Simulation summary

1. uncovered (0001) face of cobalt, surface Co atom (bonded to 9 Co, and to O and C of the adsorbate; level with the adsorbate-free surface's top heavy atom; one of 2 alike) beside reacted Mo(CO)6 (split into C5MoO5 (on Co) and CO (on Co)), adsorbed at a surface density of 1.19 × 10¹⁴ per cm²: r2SCAN on r2SCAN+rVV10 geometries (remark: other products may be lower) Bader atomic charge q(Co) in the electronic ground state 0.15 e, final-state Bader charge of Co, including the core-hole charge 0.03 e, site-resolved Co spin moment in the electronic ground state 1.80 Bohr magnetons, spin magnetic moment localised on the cobalt site with the core-level vacancy present 0.50 Bohr magnetons, peak-to-peak variation of the initial-state cobalt 2p3/2 shift among like atoms 0.10 eV